DFT results

r2SCAN meta-GGA gives Li1 Ni2 P2 (I4/mmm, tetragonal) a theoretical density of 4.85 g/cc, an energy above the convex hull of competing phases of -10 meV per atom, an E_coh per atom of 4.18 eV atom⁻¹ and a D(EF) of 0.48 per eV per atom.
r2SCAN meta-GGA predicts that calcite calcium carbonate has a theoretical density of 2.71 g/cc, an energy above the convex hull of competing phases of -223 meV per atom and an E_coh per atom of 6.08 eV atom⁻¹. In the lab, it shows a density of 2.71 g/cm³ (calcite, at STP) and a cohesive energy of 2849.3 kJ/mol (298.15 K, enthalpy of atomisation at 298 K).